Calculated properties

Crystal & Symmetry & System & Theory & Remark & Electron band mass [m₀] \\
\hline
monoclinic C3H2F6O4S2 & P21, #4 & under 2 GPa & EV93 & doubtful & 4.38 \\
monoclinic SiSSe & P21/c, #14 & +1% strain applied along the [001] axis & DFT (LDA) & - & 0.61 \\
Pb4CdS2Se3 & R-3m & on the lattice of Pb4MgS2Se3 & HSE12s+SOC & doubtful & 0.11 \\
orthorhombic Cd3HgTe4 & Fmm2, #42 & - & DFT-PBEsol & doubtful: it relaxed to a cell whose proportions differ from the given one's by over 8% & 0.02 \\
hexagonal Mg2Sc2O5 & P63/mmc, #194 & - & DFT-HSE06 & - & 0.77 \\
Na2SeS & P63mc & +1.6% biaxial strain in the (10-10) plane & DFT-r2SCAN & - & 0.40 \\
CsRbP2O5 & P1 & - & DFT-PBEsol & doubtful & 3.76 \\
KPN2 & Fd-3m & - & DFT-PBEsol & - & 0.49 \\
Sc3O4Br & P4/mmm & - & mTASK & - & 1.07 \\
monoclinic Se (selenium) & C2/c, #15 & - & PBEsol+D3 & - & 0.23 \\
monoclinic C4H7BrINS2 & Cc, #9 & - & DFT-PBEsol & - & 4.30 \\
monoclinic Rb3NaAu2Sb2 & Pm, #6 & constrained to the K3NaAu2Sb2 lattice & DFT-r2SCAN & - & 0.33 \\
rhombohedral BeZn6Se7 & R3m, #160 & - & DFT-HSE06 & - & 0.15 \\
orthorhombic Rb2TaNbO6 & Imm2, #44 & - & DFT-r2SCAN & - & 0.56 \\
KLaHf2O6 & Amm2 & - & DFT-r2SCAN & - & 0.66 \\
monoclinic InGaAl2BAs5 & Cm, #8 & - & DFT-PBEsol & - & 0.32 \\